First-principles data

PET-OMat-S (machine-learned potential) predicts that rhombohedral FeCoSi4 (iron cobalt silicide) [R-3m] (-1.2% uniaxial strain parallel to [1-100]) has a V/N of 13 Å^3/atom.